{"formula": "ScZr4Zn5", "sg": "P4/mmm", "case": "neutral Zr-on-Sc antisite, 40-atom cell", "xc": "GGA-PBEsol", "mean density of states in a window of roughly ±0.4 eV centred on EF [states/eV per atom]": 0.641}
{"formula": "PdGa3Sn", "sg": "P21/m", "case": "(010) surface, 3.9 Å film", "xc": "r²SCAN", "average nearest-neighbour interatomic distance [angstrom]": 2.522, "slab thickness between the outermost nuclei [angstrom]": 2.873, "shortest interatomic distance [angstrom]": 2.452}
{"formula": "Ti₂SnN", "sg": "P6₃/mmc, No. 194", "case": "neutral Ti vacancy defect, supercell size: 32 atoms", "xc": "HSE06", "mean density of states in a window of roughly ±0.4 eV centred on EF [states/eV per atom]": 0.477}
{"formula": "GaAl₄P₂As₃ (100)", "sg": "Imm2, No. 44", "case": "4.0 Å thick layer", "xc": "r²SCAN", "E_vac − E_CBM [eV]": 3.61}